{"formula": "KSrCoH6", "sg": "F-43m", "xc": "r²SCAN shifted to the HSE06 gap", "photon energy hν at the 10 per micron onset of direct absorption [eV]": 5.97, "absorption coefficient at 589 nm from direct transitions [per μm]": 0.00, "photovoltaic efficiency limit of a 0.5 μm film from direct optical transitions [%]": 0.0}
{"formula": "C12H14N2O4Zn", "sg": "P-1", "xc": "r²SCAN+rVV10", "hole mass along an axis tilted 15° from [110] [mₑ]": 3.9, "effective mass of holes at 3° to the c-axis [mₑ]": 7.5, "hole mass along an axis tilted 17° from [1−10] [mₑ]": 14}
{"formula": "Au1 Cu1 S2 Se2", "sg": "P2₁/m", "xc": "DFT (r2SCAN)", "average net Bader charge per Cu atom [e]": 0.51, "average net Bader charge per Au atom [e]": 0.27, "average net Bader charge per Se atom [e]": -0.05, "average net Bader charge per S atom [e]": -0.34}
{"formula": "Pr1 Rh1 Si2", "sg": "Cmcm", "xc": "DFT (r2SCAN)", "density of states at the Fermi level [per eV per atom]": 0.43}
{"formula": "Ba2 Bi1 S5 Tl1", "sg": "Cmc2₁", "xc": "r²SCAN+rVV10", "atomic volume [Å3/atom]": 27.3}
{"formula": "2H-WTe2", "sg": "P63/mmc", "xc": "r²SCAN+rVV10", "G [GPa]": 32.5, "elastic modulus (E) [GPa]": 76.9, "Poisson's coefficient ν": 0.18, "calculated density [g/cm^3]": 9.46, "hydrostatic bulk modulus [GPa]": 34.1, "universal elastic anisotropy index": 2.1, "experimental value": "WTe2 (Pmn21): Young's modulus 149.1 GPa (monolayer), density 9.43 g/cm³"}
{"formula": "C9H8O4S", "sg": "P-1", "xc": "r²SCAN+rVV10", "effective mass of electrons [mₑ]": 3.40}
{"formula": "Cr1 Ir2 Pt1", "sg": "P4/mmm", "xc": "DFT (r2SCAN)", "density of states at the Fermi level [per eV per atom]": 0.75}
{"formula": "TcBr3Cl", "sg": "Cc", "xc": "r²SCAN+rVV10 shifted to the HSE06 gap", "calculated absorption threshold measured from the band-gap energy [eV]": 0.05, "photon energy hν at the 10 per micron onset of direct absorption [eV]": 2.66, "absorption coefficient at 589 nm from direct transitions [per μm]": 0.00, "photovoltaic efficiency limit of a 0.5 μm film from direct optical transitions [%]": 13.5}
{"formula": "Ge13 P1 Rh1 Si17", "sg": "P1", "xc": "DFT (r2SCAN)", "calculated energy gap [eV]": 0.00}
{"formula": "Am1 Li5 O5", "sg": "C2/m", "xc": "DFT (r2SCAN)", "mh at 15° to the (100) plane normal [mₑ]": 5.3, "effective mass of holes at 15° to the c-axis [mₑ]": 17, "hole effective mass along the b axis [mₑ]": 25}
{"formula": "Cs3 O2 Pt1", "sg": "Pnnm", "xc": "r²SCAN+rVV10", "mh* (∥ a) [mₑ]": 4.7, "hole effective mass along c [mₑ]": 5.9, "hole effective mass along the b axis [mₑ]": 13}